OsAl (Pm-3m, No. 221), vacancy-mediated K diffusion, Os-substitutional, in a pair with V_Os, rich limits at Δμ_i = 0 or zero vacancy formation energy, whichever is reached first, without other compounds / PBEsol on r2SCAN geometries (remark: the same calculation in r2SCAN missed its lab check; an upper bound; diffusion in real samples may be far faster) / activation energy for diffusion including vacancy formation in the osmium-rich limit: 3.92 eV / activation energy for diffusion including vacancy formation in the aluminum-rich limit: 3.21 eV
TiC (titanium carbide) (Fm-3m, No. 225), Os impurity, chemical-potential range limited by precipitation of the pure elements or by vacancies forming spontaneously, without other compounds as competing phases / optB86b-vdW on r2SCAN geometries (remark: the same calculation in r2SCAN missed its lab check; this route is in doubt) / Ti-rich equilibrium activation enthalpy of diffusion via V_Ti, with its most stable site as the zero of energy: 10.82 eV / activation energy for C-vacancy-mediated diffusion at equilibrium under Ti-rich conditions, referenced to the most stable site: 5.18 eV / activation energy for Ti-vacancy-mediated diffusion at equilibrium under C-rich conditions, referenced to the most stable site: 9.96 eV / C-rich equilibrium activation enthalpy of diffusion via V_C, with its most stable site as the zero of energy: 7.76 eV
missing O atom near the interface of amorphous Al₂O₃ with amorphous InGa₃Zn₂O₈, 0.7 angstroms inside the Al₂O₃ (amorphous) from interface 1 / TASK (remark: one site in one model; one charge is only metastable; includes a wider rearrangement of the stack; an unsure charge correction; a lower structure may be missing; the same calculation in HSE06 missed its lab check) / (+2/+1) charge transition level above the a-InGa₃Zn₂O₈ VBM: 3.63 eV / (+2/0) charge transition level above the a-InGa₃Zn₂O₈ VBM: 3.34 eV
atom of ruthenium in place of silicon at the coincidence boundary between (0001)-oriented titanium and the Si-terminated (111) face of CoSi₂, area per solute 0.86 nm², surface cell ratio 7:12, relative rotation 10.9°, residual Ti strain -2.2% / -2.2% / GGA-PBEsol (remark: the same calculation in r2SCAN missed its lab check; an idealized interface, with no sites tried inside the Ti; the partner has distorted; a lower, rearranged form isn't counted; the interface was relaxed in a higher electronic state; the conductor would break within itself first) / Rice-Wang change in work of separation per solute atom, solute on the CoSi₂ fracture surface (negative if embrittling): -0.68 eV
α-cristobalite SiO₂(101) with a single-silanol surface concentration of 4.9 × 10¹⁴ cm⁻², reaction O-AlMe(OiPr)* + H2O → O-AlMe(OH)* + iPrOH (co-reactant's ligand exchange; following O-H* + AlMe2(OiPr) → O-AlMe(OiPr)* + CH4; the grafted Al is bonded to one O and one OH of the surface), slab area 1.63 nm² per cell / transition-state theory on HSE06-D3(BJ)//r2SCAN+rVV10 with a ωB97M-V cluster correction (remark: r2SCAN+rVV10 missed its lab check on barriers; the products lie above the transition state) / log10(k/s⁻¹) from the adsorbed state at 100 °C: 7.6 / log10(k/s⁻¹) from the adsorbed state at 200 °C: 8.5 / log10(k/s⁻¹) from the adsorbed state at 300 °C: 9.0 / log10(k/s⁻¹) from the adsorbed state at 400 °C: 9.4
monoclinic hafnium oxide, Al_Hf–Nb_Hf pair, charge +1, spin 1/2, about C1 symmetry, nucleus: Hf with 7 O at 2.03 to 2.28 Å, 2.28 Å from the atom with the most spin / DD-PBE0 on HSE06 geometries (remark: a lower, rearranged state exists; the isotropic part lacks core polarization) / ¹⁷⁷Hf isotropic hyperfine parameter a_iso: -14.4 MHz / dipolar ¹⁷⁷Hf hyperfine coupling constant T (A∥ = a_iso + 2T): -0.74 MHz
near-interface Al-Sn bond in amorphous Al₂O₃/SnO(001), 0.7 Å into the SnO from interface 1, total charge 0, reaction: Al-Sn + HF → Al-F + H-Sn / RPBE (remark: one path at one site in one model; may include a change elsewhere in the stack; more than one step, with one saddle converged; not checked against measurements) / forward reaction barrier: 2.20 eV
shorted FeCAP made of (001)-oriented Pca21 Hf₀.₅Zr₀.₅O₂ and W(110) electrodes, film 8 cation planes thick, ordered alloying, bcc W at the film's in-plane lattice constant, sharp monodomain, cubic fluorite reference for P, Ta monolayer substituting the top electrode's film-side first plane / TASK on r2SCAN+rVV10 geometries (remark: not checked against measurements; such voltages were far off in lab checks, mostly with the wrong sign) / built-in potential difference at zero D field (electron SBH, top minus bottom): -0.41 V
amorphous Al₂O₃ film on amorphous InGaZnO₄, O atom (bonded to 3 Al at 1.75 to 2.01 Å; 3.2 Å from the defect's centre; 3.0 Å into the amorphous Al2O3 from the interface) at an O vacancy with added S (charge +2; 5.6 Å into the amorphous Al2O3 from the interface) in a stack / PBEsol ΔSCF on HSE06 geometries (remark: atoms' shifts narrowly missed their lab check; one small model of the interface; includes a wider rearrangement of the stack) / O 1s BE shift vs. the same atom without the defect: 0.43 eV / O 1s chemical shift due to initial-state effects, relative to the same atom in the defect-free system: 0.58 eV / O 1s ΔBE, final-state part (with defect minus without, same atom): -0.15 eV
a shorted capacitor of wurtzite Al0.67Sc0.33N (0001) between Mo(110) electrodes, 8 cation planes thick, ordered alloy with zigzag chains of the rarer cation, bcc Mo strained to fit the film, single domain, with 1/3 O added for each outermost cation at its top interface, polarized away from the top interface, at the interface that the polarization points away from / r2SCAN+rVV10 (remark: not checked against measurements; an interface reacted) / interfacial N–Mo contact density (N in the film, Mo in the electrode): 20.5 per nm² / length of the shortest contact between nitrogen in the film and molybdenum in the electrode: 1.96 Å / mean interfacial bond length between film N and electrode Mo: 2.17 Å / interfacial O–Mo contact density (O in the film, Mo in the electrode): 6.0 per nm² / length of the shortest contact between oxygen in the film and molybdenum in the electrode: 2.10 Å / mean interfacial bond length between film O and electrode Mo: 2.21 Å
homogeneous gas reaction in which IrCl(CO)₂ oxidatively adds CH₃OH to afford IrH(CH₃O)Cl(CO)₂ / transition-state theory with Eckart tunneling on PBE0-D3(BJ)//ωB97X-D3(BJ) (remark: the same calculation in ωB97M-V missed its lab check on rates; may be far slower at low pressure; the pair may be trapped as a complex) / log₁₀ of the rate coefficient in cm³ molecule⁻¹ s⁻¹ at 100 °C in the high-pressure limit: -19.7 / log₁₀ of the rate coefficient in cm³ molecule⁻¹ s⁻¹ at 200 °C in the high-pressure limit: -18.7 / log₁₀ of the rate coefficient in cm³ molecule⁻¹ s⁻¹ at 300 °C in the high-pressure limit: -17.9 / log₁₀ of the rate coefficient in cm³ molecule⁻¹ s⁻¹ at 400 °C in the high-pressure limit: -17.4
F-43m ZnTe containing 2.8×10²⁰ cm⁻³ of In_Zn defects (1.56% of Zn sites), non-SOC calculation, ordered array of charge-neutral dopants, undoped r2SCAN+rVV10 cell parameters / r²SCAN (remark: not checked against measurements; its carriers are neither clearly free nor bound) / mean energy of the minority-spin In s level in the conduction band (above the valence band edge): 2.12 eV / bottom of the minority-spin In s level in the conduction band (above the valence band edge): 2.02 eV / top of the minority-spin In s level in the conduction band (above the valence band edge): 2.18 eV / filling of the minority-spin In s level in the conduction band: 0.0 % / share on In of the minority-spin In s level in the conduction band: 36 %